Calculated properties

1. radium americium sulfide (Ra₂AmS₆) in P4₂/nmc: r2SCAN+rVV10 hole effective density of states (Nv) at 300 K 1e+20 cm⁻³, valence-band separation E_v1 − E_v2 within the VBM spin channel 0.00 eV, separation of the valence-band edges of the two spin channels 0.16 eV
2. nickel indium sulfide (Ni₂InS₃) in P3̄m1: DFT-r2SCAN nickel 3d density of states at the Fermi energy per eV per nickel atom 0.26, indium 5s density of states at the Fermi energy per eV per indium atom 0.16, indium 5p density of states at the Fermi energy per eV per indium atom 0.12, sulfur 3p density of states at the Fermi energy per eV per sulfur atom 0.14
3. PbBa₂B₂S₆ in C2/m: r2SCAN+rVV10 Bader partial charge averaged over Ba sites 1.54 e, Bader partial charge averaged over Pb sites 1.11 e, Bader partial charge averaged over B sites 1.77 e, Bader partial charge averaged over S sites -1.29 e
4. francium chromium selenide (Fr₂Cr₃Se₆) in C2/m: r2SCAN+rVV10 N(E_F) including spin-orbit coupling 0.32 per eV per atom
5. Hg₃O₂Cl₂ in P2₁/c: DFT-r2SCAN distance to the convex hull 9 meV per atom, cohesive energy 1.96 eV/atom, density 8.43 g/cc, ΔE_f with SOC -0.573 eV/atom [experiment: density = 8.53 g/cm³ (black monoclinic)]
6. scandium chromium silicide (Sc₂Cr₃Si₄) in P4₁2₁2: DFT-r2SCAN magnetic moment per atom 0.00 μB/atom
7. Ni-Pt-Ga compound NiPtGa in C2/m: DFT-r2SCAN N(E_F) including spin-orbit coupling 0.40 per eV per atom
8. lithium promethium dysprosium selenide (Li₃Pm₂DySe₆) in C2/m: DFT-r2SCAN heat of formation -1.94 eV/atom
9. calcium cobalt oxide (Ca₃CoO₆) in C2: r2SCAN+U electron effective mass m* 11.00 m₀
10. BaSeS in Cccm: r2SCAN+rVV10 shear modulus μ 21.0 GPa, Young's modulus (Y) 54.5 GPa, Poisson ratio (ν) 0.30, density 4.50 g/cc, bulk modulus −V(∂P/∂V) 44.6 GPa, elastic anisotropy index Aᵁ 1.1
11. Pu-Pd-In compound PuPdIn in P6₃/mmc: DFT-r2SCAN plutonium 6d density of states at the Fermi energy per eV per plutonium atom 0.48, plutonium 5f density of states at the Fermi energy per eV per plutonium atom 1.21, palladium 4d density of states at the Fermi energy per eV per palladium atom 0.23, indium 5s density of states at the Fermi energy per eV per indium atom 0.033, indium 5p density of states at the Fermi energy per eV per indium atom 0.43
12. barium strontium platinum oxide (BaSr₂PtO₆) in P2₁/c: DFT-r2SCAN magnetic moment on the platinum atom 0.63 μB
13. Nd-Au-Bi compound Nd₃Au₃Bi₄ in I4̄3d: r2SCAN+rVV10 (remark: 4f levels left out) first-order pressure coefficient of the electronic gap 25.9 meV/GPa, calculated ∂E_g/∂(ln V) -2.03 eV, calculated direct-gap volume deformation potential a_V -1.49 eV, bulk modulus −V(∂P/∂V) 78.5 GPa
14. Ba-Rh-Au-Zn compound Ba₄RhAuZn₂ in P6̄m2: r2SCAN+rVV10 barium 5d density of states at the Fermi energy per eV per barium atom 0.68, rhodium 4d density of states at the Fermi energy per eV per rhodium atom 0.38, gold 5d density of states at the Fermi energy per eV per gold atom 0.035, zinc 3d density of states at the Fermi energy per eV per zinc atom 0.005
15. LiLaBi in P63/mmc: r2SCAN+rVV10 resistivity × MFP, worst axis 38.4 ×10⁻¹⁶ Ω m²
16. TeSe₂ in C2/m: r2SCAN+rVV10 in-plane effective electron mass m*_e,∥ 0.24 m₀, m_e* (DOS) 0.47 m₀, 300 K effective density of conduction-band states N_C 8.2e+18 cm⁻³, ΔE to next CB 1.16 eV, m_h* 0.35 m₀, hole mass m_h along the layers 0.30 m₀
17. CsCdZnCl5 in C2/c: r2SCAN+rVV10 occupation n_5p per Cs atom 6.0, centroid of the occupied Cs 5p PDOS (E_VBM = 0) -5.54 eV, occupation n_4d per Cd atom 10, centroid of the occupied Cd 4d PDOS (E_VBM = 0) -6.48 eV, occupation n_3d per Zn atom 10, centroid of the occupied Zn 3d PDOS (E_VBM = 0) -4.72 eV
18. LiCu2BP2O8(OH)2 in C2/c: DFT-r2SCAN ratio of bulk modulus to shear modulus 1.40, speed of sound (longitudinal) 6.10 km s⁻¹, v_t 3.69 km s⁻¹, average sound velocity 4.08 km s⁻¹, Debye temp. 570 K, minimum lattice contribution to the thermal conductivity 1.7 W/mK
19. Mg-Rh-Zn compound Mg₂Rh₂Zn₃ in C2/m: DFT-r2SCAN wavelength of the reflectance dip 420 nm, reflectivity at the bottom of the spectral dip 40 %
20. potassium lithium silver telluride (K₂LiAgTe₂) in Ibam: DFT-HSE06 calculated E_gap 2.40 eV
21. Nb2CuIn in P4/mmm: DFT-r2SCAN wavelength of the reflectance dip 580 nm, reflectivity at the bottom of the spectral dip 48 %
22. CeCm(PO₄)₂ in I4̄m2: r2SCAN+U distance to the convex hull 24 meV per atom, density 6.04 g/cc, total magnetization 6 μB per formula unit
23. Ba-Rh-Cu compound Ba₂RhCu in Amm2: DFT-r2SCAN heat of formation -0.15 eV/atom
24. gallium aluminum phosphide (GaAl₂P₃) in Cc: DFT-r2SCAN Bader volume averaged over Ga sites 14.8 Å3, Bader volume averaged over Al sites 6.3 Å3, Bader volume averaged over P sites 31.8 Å3
25. C₇H₁₃EuN₂O₁₂ in P1̄: r2SCAN+rVV10 stiffness coefficient c44 5.5 GPa, stiffness coefficient c55 3.0 GPa, stiffness coefficient c66 21.3 GPa, stiffness coefficient c14 0.6 GPa, stiffness coefficient c15 0.6 GPa, stiffness coefficient c16 -1.1 GPa
26. barium strontium iridium nitride (BaSrIr₂N₂) in P4̄m2: DFT-r2SCAN barium 5d density of states at the Fermi energy per eV per barium atom 0.24, strontium 4d density of states at the Fermi energy per eV per strontium atom 0.19, iridium 5d density of states at the Fermi energy per eV per iridium atom 0.43, nitrogen 2p density of states at the Fermi energy per eV per nitrogen atom 0.20
27. Nb-Mo-Ru compound Nb₃MoRu₂ in Cmmm: DFT-r2SCAN absorptive part ε_2 of the interband dielectric function averaged from 800 to 2500 nm 48
28. SbNH3F6 in C2/c: r2SCAN+rVV10 energy separation between the two highest valence bands 0.00 eV
29. Ba-Ir-Sn compound BaIrSn₂ in Cmcm: DFT-r2SCAN absorptive part ε_2 of the interband dielectric function averaged from 800 to 2500 nm 22
30. calcium iridium oxide (Ca₂Ir₃O₈) in C2/m: DFT-r2SCAN conduction-band effective mass along b 1.8 m₀, m_e* (4° from [001]) 3.4 m₀, electron effective mass at 4° from the normal to the bc plane 17 m₀
31. HgRb₂BrCl₃ in Immm: r2SCAN+rVV10 m_h* along b 0.30 m₀, m*_h,a 0.40 m₀
32. RbGe₃P₃ in Pmc2₁: r2SCAN+rVV10 heat of formation -0.24 eV/atom